Simulation summary

Calculations on the reaction B-O-H* + InMe3 → B-O-InMe2* + CH4 (next cycle's ligand exchange; following O-H* + BCl3 → O-BCl2* + HCl and then O-BCl2* + H2O → O-BCl(OH)* + HCl and then O-BCl(OH)* + H2O → O-B(OH)2* + HCl; the grafted B is bonded to one O of the surface) on OH-terminated α-cristobalite SiO2(101) with 4.9 OH nm⁻² as single silanols (1.63 nm² surface cell) with r2SCAN+rVV10 yield a highest occupied level of the slab (before the step, relative to vacuum) of -8.05 eV, a lowest unoccupied level of the slab (before the step, relative to vacuum) of -1.42 eV and a change in the cell's outward dipole (at the transition state, from the surface before the step) of 0.21 e Å.

Calculations on the etch step (*Si)GeH2Cl + H2O(g) → *SiH + GeH2Cl(OH)(g) (H2O breaking the last Ge-Si back bond) on (111) surface of silicon with every outermost atom terminated by a single hydrogen atom (1.15 nm² supercell) with r2SCAN+rVV10 (remark: its k-points omit Γ, so the gap may be too wide) yield a highest occupied level of the slab (before the step, relative to vacuum) of -5.34 eV, a lowest unoccupied level of the slab (before the step, relative to vacuum) of -3.91 eV and a highest occupied level of the slab (after the step, with any gaseous product gone, relative to vacuum) of -5.05 eV.

With r2SCAN+rVV10, we obtain for the reaction N-Zr(C5H5)(NH2)2* + NH3 → N-Zr(NH2)3* + CpH (co-reactant's ligand exchange; following N-H* + ZrCp(NMe2)3 → N-Zr(C5H5)(NMe2)2* + HNMe2 and then N-Zr(C5H5)(NMe2)2* + NH3 → N-Zr(C5H5)(NH2)(NMe2)* + HNMe2 and then N-Zr(C5H5)(NH2)(NMe2)* + NH3 → N-Zr(C5H5)(NH2)2* + HNMe2; the grafted Zr is bonded to one NH of the surface) on β-Si3N4(0001) terminated with 6.0 NH2 and 6.0 NH groups per nm² (1.50 nm² surface cell) a highest occupied level of the slab (before the step, relative to vacuum) of -4.38 eV, a lowest unoccupied level of the slab (before the step, relative to vacuum) of -0.74 eV, a change in the cell's outward dipole (at the transition state, from the surface before the step) of 0.10 e Å and a Hirshfeld charge of the reacting Zr atom (at the transition state) of 0.99 e.

Calculations on the etch step *Ga + *NH + HCl(g) + H2O(g) → *Ga-Cl + *NH-H + H2O(g) (HCl splitting its H-Cl bond over Ga and NH, with H2O as the proton's relay) on GaN(10-10) with coadsorbed NH2 (one on each surface Ga) and H (one on each surface N) (0.99 nm² supercell) with r2SCAN+rVV10 yield a highest occupied level of the slab (before the step, relative to vacuum) of -5.09 eV, a lowest unoccupied level of the slab (before the step, relative to vacuum) of -2.53 eV, a highest occupied level of the slab (after the step, with any gaseous product gone, relative to vacuum) of -5.64 eV and a lowest unoccupied level of the slab (after the step, with any gaseous product gone, relative to vacuum) of -3.07 eV.

With r2SCAN+rVV10, we obtain for the etch step H2O2(g) → H2O (near the surface, with no covalent bond to it) + O (on a further Ge and a further Si), with the surface's Ge-Si parted (the first reaction of H2O2 near the Ge-Si dimer bond of (*Ge)(*Si)(*SiH)GeH) on Si0.5Ge0.5(100)-(2×1), with one H on each dimer atom (at a site with one Ge that starts bonded to H at 1.54, Si at 2.40, Si at 2.46 and Ge at 2.44 Å, 1.22 nm² cell) (remark: its k-points omit Γ, so the gap may be too wide; one random arrangement of the alloy) a highest occupied level of the slab (before the step, relative to vacuum) of -5.06 eV and a lowest unoccupied level of the slab (before the step, relative to vacuum) of -3.38 eV.

With r2SCAN+rVV10, we obtain for the reaction O-H* + SiCl4 → O-SiCl3* + HCl (first ligand exchange) on hydroxylated wurtzite ZnO(0001), with 5.6 bridging OH per nm² (1.08 nm² surface cell) (remark: other bonds change too; the polar slab has an unscreened field) a highest occupied level of the slab (after the step, with any gaseous product gone, relative to vacuum) of -5.20 eV, a lowest unoccupied level of the slab (after the step, with any gaseous product gone, relative to vacuum) of -3.61 eV and a change in the cell's outward dipole (after the step, with any gaseous product gone, from the surface before the step) of -0.59 e Å.

Calculations on the reaction O-H* + GaMe3 → O-GaMe2* + CH4 (first ligand exchange) on amorphous InGaZnO4 surface with 6.9 OH groups per square nanometer (1.16 nm² surface cell) with r2SCAN+rVV10 (remark: one patch of a glass that a learned potential made) yield a highest occupied level of the slab (before the step, relative to vacuum) of -5.86 eV, a lowest unoccupied level of the slab (before the step, relative to vacuum) of -3.99 eV and a change in the cell's outward dipole (at the transition state, from the surface before the step) of -0.02 e Å.

With r2SCAN+rVV10, we obtain for the etch step F2(g) → 2 F (together on the site's own Ge), with the surface's Ge-Ge (the named bond) and Ge-F parted, and Ge-F formed (the first reaction of F2 near the Ge-Ge back bond of (*Ge)(*GeH)2GeF) on Ge(110), with one H on each top Ge atom (1.36 nm² cell) (remark: its k-points omit Γ, so the gap may be too wide) a highest occupied level of the slab (before the step, relative to vacuum) of -5.18 eV and a lowest unoccupied level of the slab (before the step, relative to vacuum) of -3.05 eV.

With r2SCAN+rVV10, we obtain for the reaction Sb2(g) → Sb2* (adsorption of a growth species) on clean AlAs(001) c(4×4)β (1.28 nm² surface cell) (remark: a bond of the slab itself opens; its k-points omit Γ, so the gap may be too wide) a highest occupied level of the slab (before adsorption, relative to vacuum) of -5.33 eV and a lowest unoccupied level of the slab (before adsorption, relative to vacuum) of -4.15 eV.

Calculations on the reaction O-H* + AlHMe2 → O-AlMe2* + H2 (first ligand exchange) on hydroxylated monoclinic HfO2(-111), with 2.3 terminal OH and 2.3 bridging OH per nm² (1.31 nm² cell) with r2SCAN+rVV10 yield a highest occupied level of the slab (before the step, relative to vacuum) of -7.02 eV, a lowest unoccupied level of the slab (before the step, relative to vacuum) of -2.18 eV, a highest occupied level of the slab (after the step, with any gaseous product gone, relative to vacuum) of -6.56 eV and a lowest unoccupied level of the slab (after the step, with any gaseous product gone, relative to vacuum) of -2.21 eV.

Calculations on the fivefold site on the (01-12) surface of FeF3 (surface unit cell of 1.33 nm²) with r2SCAN+rVV10 yield a highest occupied level of the slab (relative to vacuum) of -9.23 eV and a lowest unoccupied level of the slab (relative to vacuum) of -7.14 eV.

Calculations on the etch step (*O)SiF3 + HF(g) → *OH + SiF4(g) (HF breaking the last Si-O back bond, with a neighbouring group of the surface as the proton's relay; once the site has reacted with 2 HF; the site also has a dative bond to *NH2) on amorphous Si2N2O with surface concentrations [NH2] = 1.7 nm⁻², [OH] = 3.4 nm⁻² and [NH] = 3.4 nm⁻² (at the Si that loses its 1.77 Å bond, starting from F at 1.64, 1.64, 1.67 Å, N at 1.74 Å and O at 1.77 Å, 1.18 nm² surface cell) with r2SCAN+rVV10 (remark: its edge-sharing tetrahedra may be unusually reactive; one patch of a glass that a learned potential made; one site of one small amorphous model; other bonds change too; the reference surface relaxed to a lower form; the surface is metastable, as it has a lower form) yield a highest occupied level of the slab (after the step, with any gaseous product gone, relative to vacuum) of -4.98 eV, a lowest unoccupied level of the slab (after the step, with any gaseous product gone, relative to vacuum) of -0.71 eV and a change in the cell's outward dipole (after the step, with any gaseous product gone, from the surface before the step) of 0.73 e Å.